DFT results

SevenNet-l3i5 (machine-learned potential) run on Y5B in #12 finished: volume per atom = 28.0 Å³ per atom
DFT (LDA) run on Cu3Sn2Pb in R32 finished: volume per atom = 18.6 Å³ per atom
MACE-MPA-0 (machine-learned potential) run on AlIn2La3 in #164 finished: volume per atom = 29.8 Å³ per atom
PET-OMat-S (machine-learned potential) run on Al2Ru in #139 finished: volume per atom = 14.0 Å³ per atom
r²SCAN+SOC run on PtSrBaCl in #11 finished: volume per atom = 30.8 Å³ per atom
PET-OMAD-S (machine-learned potential) run on ZnMg5O6 in #187, (11-20) biaxial strain, ε = -1% finished: volume per atom = 11.1 Å³ per atom
PET-OMat-S (machine-learned potential) run on TiNbCu in P4/nmm finished: volume per atom = 15.7 Å³ per atom
PET-OMat-S (machine-learned potential) run on ZnAg2GeSe4 in #121 finished: volume per atom = 25.7 Å³ per atom
r²SCAN+rVV10 run on RhIrBaB2 in #22 finished: volume per atom = 17.4 Å³ per atom
DFT-r2SCAN run on CsRbAu2H6 in I-4m2 finished: volume per atom = 17.6 Å³ per atom
DFT-r2SCAN run on In3LiP2Se2 in #115 finished: volume per atom = 26.0 Å³ per atom
MACE-MPA-0 (machine-learned potential) run on HgCd4STe4 in R3m finished: volume per atom = 34.7 Å³ per atom